First-principles data

Compound & Space group & Case & Functional & Remark & Result \\
\hline
hydroxylated (101) face of α-cristobalite SiO2 with 4.9 OH nm⁻² present as single silanols & - & band of the O-H stretch of hydrogen-bonded OH bonded to Si (one mode per cell) at the reacting site after the step Hf-O-H* + Ti(OMe)4 → Hf-O-Ti(OMe)3* + MeOH (earlier: HfCl4 binds at O-H and loses Cl as HCl, then H2O replaces the grafted group's Cl with OH, releasing HCl (three times)), A_cell = 1.6 nm² & r2SCAN+rVV10 & the product may have lower forms & mean bond distance of the stretching bonds 0.996 angstrom; bond-parallel Cartesian force constant k∥ between the two bonded atoms 34.3 eV/Å²; length of the H···O hydrogen bond 1.64 angstrom \\
cleavage of the Ga–P bond by H3PO4 in water for the Ga(OH)2(H2O)-PH2 cluster model of GaP & - & 4 extra explicit H2O, [etchant] = 1 M, incoming ligand coordinates to the metal first & LC-ωPBE-D3(BJ)/SMD//B3LYP-D4 & this method missed its lab check; in ωB97M-V/SMD it lies below a neighboring minimum, so is no barrier from that side; includes the metal's uptake of water; the metal may hold too few waters & Gibbs energy ΔG of the Ga–P bond-breaking transition state TS3 at 25 °C referenced to infinitely separated reactants -24.5 kJ/mol \\
wurtzite GaN & - & complex formed by germanium incorporated on the gallium sublattice and iron incorporated on the gallium sublattice, charge +1, spin 5/2, about Cs symmetry, nucleus: Ga with 4 N at 1.94 to 1.95 Å, 3.19 Å from the atom with the most spin, mean of 2 alike & HSE06 & the isotropic part lacks core polarization & isotropic hyperfine parameter a(⁶⁹Ga) 6.30 MHz; dipolar hyperfine coupling T(⁶⁹Ga) (A∥ = A_iso + 2T) 1.01 MHz \\
cubic SrTiO3 & Pm-3m & Cd on Sr's site & r²SCAN & - & Bader charge on Cd for defect charge state q = +2 1.38 e; Bader charge on Cd for defect charge state q = 0 1.36 e \\
SiH2(NEt2)2 adsorbed on bare TiN(111), ending in Ti & - & adsorbed without dissociation, 0.68/nm² & vdW-DF2 & the same calculation in r2SCAN+rVV10 missed its lab check; at best metastable, as a reacted form is lower in r2SCAN+rVV10 & electronic adsorption energy ΔE_ads, exothermic negative -2.19 eV \\
Si(100)(2×1) with two F atoms per dimer (one on each Si) & - & etch step (*Si)2(*SiF)SiF + CF2(g) → (*Si)(*SiF)SiF-CF2-*Si (CF2 inserting into the Si-Si back bond), 1.18 nm² slab model & r2SCAN+rVV10 & its k-points omit Γ, so the gap may be too wide & position of the slab's highest filled level prior to reaction, with the vacuum level set to zero -6.77 eV; lowest unoccupied orbital energy of the initial slab on the absolute vacuum scale -5.34 eV \\
hydroxylated β-Ga2O3(010), with 5.8 terminal OH and 5.8 bridging OH per nm² & - & reaction O-SnMe3* + H2O → O-SnMe2(OH)* + CH4 (co-reactant's ligand exchange; following O-H* + SnMe4 → O-SnMe3* + CH4; the grafted Sn is bonded to one O of the surface), 1.37 nm² cell & rev-vdW-DF2//r2SCAN+rVV10 & not checked against measurements & adsorption energy before reaction (negative if bound) -0.83 eV; overall reaction energy, from separated reactants to separated products -0.92 eV; best-site reaction energy including product desorption, from separated reactants to separated products (best of the sites found) -0.96 eV; reaction energy to the adsorbed product state, referenced to the separated reactants, before desorption -1.06 eV; ΔE_des of the gaseous product 0.14 eV \\
hydroxylated monoclinic HfO2(-111), with 2.3 terminal OH and 2.3 bridging OH per nm² & - & reaction O-ZnEt* + H2O → O-Zn(OH)* + C2H6 (co-reactant's ligand exchange; following O-H* + ZnEt2 → O-ZnEt* + C2H6; the grafted Zn is bonded to one O and one OH of the surface), 1.31 nm² cell & transition-state theory on HSE06-D3(BJ)//r2SCAN+rVV10 & r2SCAN+rVV10 missed its lab check on barriers; a higher saddle may lie on the way & log10 of the rate in s⁻¹ per unoccupied site for gas-phase reactant at 1 Torr crossing the barrier at 300 °C 4.2; log10 of the rate in s⁻¹ per unoccupied site for gas-phase reactant at 1 Torr crossing the barrier at 400 °C 3.9; log10 of the surface reaction rate constant in s⁻¹, starting from the adsorbed state, at 100 °C 0.2; log10 of the surface reaction rate constant in s⁻¹, starting from the adsorbed state, at 200 °C 3.0; log10 of the surface reaction rate constant in s⁻¹, starting from the adsorbed state, at 300 °C 4.8; log10 of the surface reaction rate constant in s⁻¹, starting from the adsorbed state, at 400 °C 6.0 \\